Calculated properties

a single Cr adatom at a B step (with a triangular microfacet) of Rh(111) was studied in r2SCAN+rVV10 (remark: the slab's magnetism may be an artefact), where its adatom energy at the step bottom relative to the terrace equals -0.725 eV.
Within PBEsol on HSE06 geometries, Tc on Sn's site in rutile SnO2 (space group P42/mnm) (charge +1, spin 1, about C2h symmetry, nucleus: Sn with 6 O at 2.05 to 2.13 Å, 3.2 Å from the atom with the most spin, mean of 2 alike) is found to have a net spin within the atom's Voronoi cell of 0.021 electrons.
An O atom (bonded to 3 In and 1 Zn; to 3 In without the defect; 3.90 Å from the defect) at interstitial H (charge +1; as a hydroxyl; nearest metals Zn at 2.3 Å, Zn at 2.5 Å, In at 2.6 Å, In at 2.8 Å and In at 2.8 Å) in amorphous In-Ga-Zn-O (In:Ga:Zn = 3:1:1) was studied in r²SCAN (remark: such values missed their lab check; a learned potential made the glass; includes a lasting rearrangement of the glass), where its ¹⁷O quadrupole coupling constant (C_Q) equals 2.19 MHz and its asymmetry η_Q of the quadrupole coupling tensor equals 0.81.
CH3 adsorbed on Mo(110) precovered with 2.3 acac per nm² (1.75 nm² cell, acac: acetylacetonate) was studied in rev-vdW-DF2 (remark: this method missed its lab check on clean surfaces; the layer has a lower arrangement that the search missed; the clean surface's cell may differ in width), where its adsorption energy penalty vs. the clean surface (positive = weaker binding) equals 0.07 eV.
Within r2SCAN+rVV10, a 6-atom Sn cluster on the bare ZrN(100) surface (prior to any reaction with the substrate) (remark: this method missed its lab check; the flat form isn't level) is found to have an E(heaped or upright) − E(flat-lying) of 0.31 eV.
The metal atom (of those within 4 Å) whose 1s level changes most at an O vacancy (charge +2) in amorphous In-Ga-Zn-O (In:Ga:Zn = 1:1:2) was studied in HSE06 ΔSCF on r2SCAN geometries (remark: not checked against measurements; a learned potential made the glass; some sites include a lasting rearrangement of the glass), where its 1σ spread of the Zn 2p core-level binding-energy shift over 22 sites where that atom is Zn equals 0.29 eV.
the oxidative addition Rh(CH2CHCH2)(CO)2(g) + GeH4(g) → RhH(CH2CHCH2)(GeH3)(CO)2(g) was studied in PW6B95-D3(BJ)//ωB97X-D3(BJ) (remark: the same calculation in ωB97M-V missed its lab check on transition metals' reaction enthalpies; a species has a lower, rearranged form), where its molar reaction enthalpy Δ_rH at T = 298 K equals -8.8 kJ mol⁻¹.
A Rh dopant on an Al site (Rh_Al) in sapphire (Al2O3) (q = +2, S = 1, approximate C1 symmetry) was studied in PBEsol on HSE06 geometries, where its net unpaired spin on all aluminum atoms combined equals 0.04 electrons, its net unpaired spin on all oxygen atoms combined equals 1.01 electrons and its net unpaired spin on all rhodium atoms combined equals 0.95 electrons.
Within PBEsol ΔSCF on r2SCAN+rVV10 geometries, a Cl atom (bonded to Ga of the surface; accepting an H bond from O) of reacted TaCl5 (split into Cl4Ta (on In and O) and Cl (on Ga)) on amorphous InGaZnO4 with 6.9 OH per nm² (coverage 0.86 per nm²) (remark: not checked against measurements; one small patch, and a learned potential made the glass; the surface is metastable, as it has a lower form; other products may be lower) is found to have a Cl 2p3/2 BE shift from the 5-atom average of Cl bonded to Ta in gas-phase TaCl5 of -3.06 eV.
Within DD-PBE0, interstitial H in amorphous In-Sn-Zn oxide (In:Sn:Zn = 4:1:1) (Fermi level at the conduction band minimum, against ½H2) (remark: a learned potential made the glass; not checked against measurements) is found to have a sample-to-sample standard deviation of the lowest-energy-site formation energy, charge state +1 of 0.13 eV and a SD over samples of E_f at the most stable site (q = -1, hydride only at q = -1) of 0.19 eV.
Within HSE, W on Ge's site in rutile GeO2 (space group P42/mnm) (charge +2) is found to have a W–O interatomic distance (4 closest O neighbours) of 1.89 Å, a longitudinal force constant Φ_L(W–O) for the 4 O atoms nearest to W of 13.7 eV/Å², a tungsten–oxygen separation for the 5th to 6th closest neighbouring oxygen atoms of 1.92 Å and a bond-stretching force constant k between W and its 5th through 6th closest O atoms of 9.5 eV/Å².
Within r2SCAN+rVV10, a neutral N atom on P's site in clean GaP (110) facet (slab model with a 1.25 nm² lateral cell) is found to have an avg. N-host bond length (top atomic layer) of 1.90 Å, a d_mean of the N–host bonds, N in the 2nd atomic layer of 2.03 Å, an average N–host bond length for N in the third atomic layer of 2.05 Å, an average bond length between N and its host neighbors in the fourth atomic layer of 2.05 Å and an average bond length between a N atom in the sixth atomic layer and its host neighbors of 2.05 Å.
the reaction HfCpCl3* → HfCpCl2* + Cl* on Hf/N-terminated HfN(100) was studied in optB88-vdW//rev-vdW-DF2 (remark: this method puts whole depositions too far uphill), where its ΔE_rxn (species adsorbed separately) equals -0.04 eV.
Within r²SCAN, the interstitial N-N pair in Co (space group Fm-3m) (supercell with 108 lattice sites) is found to have a N–N interatomic distance (most energetically favourable geometry identified) of 3.66 Å.
The Ta-Mg pair (Ta_Hf–Mg_Hf) in HfZrO4 (space group Pc) (polar orthorhombic phase, Hf and Zr in alternate (001) planes, charge 0, spin 1/2, about C1 symmetry, nucleus: O with 1 Mg at 2.10 Å, 1 Hf at 2.27 Å and 1 Zr at 2.28 Å, with the most spin) was studied in HSE, where its ¹⁷O A-tensor eigenvalue of smallest magnitude equals 79.7 MHz, its ¹⁷O principal hyperfine coupling constant (middle by magnitude) equals 81.1 MHz, its principal component of A(¹⁷O) with the largest absolute value equals -304 MHz and its core-polarization contribution to the ¹⁷O isotropic hyperfine coupling constant equals 109 MHz.
Within GGA-PBEsol, a single Sb adatom on β-Si3N4(10-10) with 4.5 NH2 and 4.5 NH per nm² (prior to any reaction with the substrate) (remark: the same calculation in r2SCAN+rVV10 missed its lab check) is found to have an E_b = E_slab + E_atom − E_slab+atom of 0.56 eV.
NO on Ge(100)-(2×1) where every dimer carries one OH on one atom and one H on the other, the OH always on the same side of the row (coverage 0.78 × 10¹⁴ cm⁻², molecular state) was studied in r2SCAN+rVV10 (remark: at best metastable, as a reacted form is lower in r2SCAN+rVV10), where its minimum non-bonding separation of adsorbate N from surface O equals 2.72 Å and its largest N-O bond length change upon adsorption equals 0.001 Å.
Within PBEsol on HSE06 geometries, the N-N pair (N_O–N_O) in monoclinic ZrO2 (charge +3, spin 1/2, on the O site with 3 Zr at a mean 2.09 Å and the O site with 3 Zr at a mean 2.09 Å, about C1 symmetry, nucleus: Zr with 5 O at 2.01 to 2.13 Å and 2 N at 2.30 to 2.36 Å, 2.3 Å from the atom with the most spin) (remark: the isotropic part is numerically unsure by about 3 MHz; the isotropic part lacks core polarization) is found to have a ⁹¹Zr isotropic hyperfine coupling constant of 20.5 MHz.
Randomly placed Cl atoms on Si sites in NiSi2 (space group Fm-3m) (5.8 per 100 lattice sites, or 9% of the Si sites) was studied in r2SCAN on PBEsol geometries (remark: many defects may have changed form on relaxing), where its approx. Ni share of PDOS(E_F) equals 66 %, its approx. Si share of PDOS(E_F) equals 31 % and its approx. Cl share of PDOS(E_F) equals 4 %.
Within ωB97M-V/SMD//B3LYP-D4, the second transition state in the aqueous cleavage of the Si-O bond of SiF3-OSi(OSiH3)3 (a cluster model of SiO2) by water (helped by H3PO4) (3 further explicit waters, etchant at 1 mol/L, associative path; at this point: H transfer) is found to have a Wiberg bond order between the central Si and the leaving O of 0.67, an intrinsic atomic orbital partial charge on the central silicon atom of 2.02 e and an IAO partial charge of the leaving oxygen atom of -1.01 e.
Vacancy-mediated migration of Au in Nb4N3 (space group I4/mmm) (at a Nb lattice site with a paired Nb vacancy, rich limits bounded by the pure elements or by spontaneously forming vacancies, no competing compounds included) was studied in PBEsol on r2SCAN geometries (remark: the same calculation in r2SCAN missed its lab check; diffusion in real samples may be far faster), where its E_a for diffusion, equilibrium c_v, Nb-rich equals 5.27 eV and its E_a for diffusion, equilibrium c_v, N-rich equals 3.24 eV.
Mo(CO)6 on clean Al(111) (coverage 0.91 × 10¹⁴ cm⁻², molecular state) was studied in r2SCAN+rVV10 (remark: at best metastable, as a reacted form is lower in r2SCAN+rVV10), where its minimum non-bonding separation of adsorbate O from surface Al equals 3.38 Å.
The etch step (*C)2(*CH)CH + HCl(g) → (*C)2CHCl + *CH2 (HCl breaking the C-C dimer bond) on C(100)-(2×1):H diamond with one H per dimer C (simulation box with 1.01 nm² in-plane area) was studied in r2SCAN+rVV10 (remark: not checked against measurements), where its adsorption energy ΔE_ads of the unreacted species (more negative = more strongly bound) equals -0.17 eV and its energy change on forming the product from the separated reactants equals 1.41 eV.
Within CCSD(T)//ωB97X-D3(BJ), the gas-phase insertion TiI4 + GeH2 → Ti(GeH2I)I3 (remark: the same calculation in ωB97M-V missed its lab check on transition metals' reaction enthalpies; a species has a lower, rearranged form) is found to have a molar reaction enthalpy Δ_rH at T = 298 K of -112.4 kJ mol⁻¹.
Within HSE, the Li-B pair (Li_Ga–B_Ga) in wurtzite GaN (net magnetization 0 μB (q = 0), 1 μB (q = -1)) (remark: the same atoms are lower as another defect; a lower electronic state was found; the carrier changes its orbital on the way; one vibration describes it poorly; such barriers missed their lab check, and real ones can be far lower) is found to have a height of the crossing point above the initial-state minimum in the configuration coordinate diagram, hole capture at q = -1 of 0.37 eV.
Within HSE06 on r2SCAN geometries, an O atom (bonded to 2 In, 1 Ga and 1 Zn at 1.97 to 2.40 Å) in amorphous In-Ga-Zn oxide (In:Ga:Zn = 2:1:2) (defect-free, quenched sample 5) (remark: such values missed their lab check; a learned potential made the glass) is found to have a ¹⁷O quadrupole coupling constant (C_Q) of 2.55 MHz.
One triplet O2 molecule in amorphous Al3O3N (at one cell's bottleneck, centred 1.08 Å from the nearest atom of the undisturbed glass, closest contact O to Al 2.01 Å, at the transition state) was studied in r2SCAN+rVV10 (remark: a learned potential made the glass; bonds of the glass change; the search can miss sites where the gas takes an electron or reacts; for the intact gas, which may also react with the glass; the gas is partly an ion, which semilocal DFT favours; some of the gas's spin passes to the glass; the barrier is only a lower bound for its path), where its harmonic vibrational frequency of the guest's highest mode with the glass atoms frozen equals 1100 cm⁻¹, its 2nd highest guest harmonic frequency in the frozen-host approximation equals 400 cm⁻¹, its harmonic vibrational frequency of the guest's 3rd highest mode with the glass atoms frozen equals 360 cm⁻¹, its 4th highest harmonic normal-mode frequency of the gas species with the glass network fixed equals 310 cm⁻¹ and its 5th highest harmonic normal-mode frequency of the gas species with the glass network fixed equals 270 cm⁻¹.
Within r2SCAN on r2SCAN+rVV10 geometries, an Al atom (bonded to 3 Cl, and to 2 O of the surface) of intact adsorbed AlCl3 on clean monoclinic HfO2(001) slab (coverage = 0.95/nm2) (remark: the surface is metastable, as it has a lower form; at best metastable, as a reacted form is lower) is found to have a net Bader charge of the aluminum atom in the ground state of 2.44 e, an Al Bader charge (core-hole state, incl. hole charge) of 2.70 e and a gain in QTAIM electron population of the adsorbate due to the core hole (exaggerates the charge transfer) of 0.34.
A Mg dopant on an In site (Mg_In) in zinc-blende InP (space group F-43m) (most favourable atomic arrangement for each defect charge) was studied in HSE, where its ΔE_form at ε_vol = -1.5% (hydrostatic), q = -1, E_F at VBM equals -20 meV, its ΔE_form at ε_vol = +1.5% (hydrostatic), q = -1, E_F at VBM equals 17 meV, its change in defect formation energy at -2% biaxial strain in the (001) plane for charge state -1, with the Fermi level at the VBM equals -106 meV, its change in defect formation energy at +2% biaxial strain in the (001) plane for charge state -1, with the Fermi level at the VBM equals -111 meV, its change in defect formation energy at -1% strain under uniaxial stress along [110], charge state -1, Fermi level at the VBM equals -58 meV and its change in defect formation energy at +1% strain under uniaxial stress along [110], charge state -1, Fermi level at the VBM equals -27 meV.
The band of the Si-H stretch of SiH bonded to two Ge and Si (one mode per cell) at the reacting site after the step Si2H6(g) → Si2H5* + H* (at the two atoms of one dimer (bare Si and bare Si)) on clean Si0.5Ge0.5(001)-2×1 slab (computational cell 2.5 nm² in area) was studied in GGA-PBEsol (remark: not checked against measurements; the product may have lower forms), where its IR band intensity per simulation cell (electric field along the surface normal) equals 8.4 km/mol.
gaseous LaH(tBu)2 (name: bis(tert-butyl)hydridolanthanum) was studied in PBE0-D3(BJ)//ωB97X-D3(BJ) (remark: not checked against measurements), where its first vertical ionization energy equals 6.73 eV, its adiabatic IE equals 5.99 eV, its vertical electron affinity equals 0.39 eV, its adiabatic EA (anion rearranges during geometry optimization) equals 0.57 eV and its vertical photodetachment energy of the anion in its rearranged form equals 0.68 eV.
The Si-F pair (Si_C–F_C) in 4H-SiC (4H polytype, charge -1, on the C site with 4 Si at 1.89 Å, atom: Si with 4 Si at 2.17 to 2.21 Å, part of the defect) was studied in r2SCAN ΔSCF (remark: such values missed their lab check; the frozen core may make Si's shifts 10 to 20% too large), where its Si 2p core-level binding energy shift relative to the average over Si sites in the perfect crystal equals -3.23 eV, its Si 2p BE shift due to initial-state effects, relative to the pristine bulk value averaged over Si sites equals -2.85 eV and its core-hole screening component of the Si 2p XPS chemical shift with respect to the mean over silicon sites in the defect-free crystal equals -0.38 eV.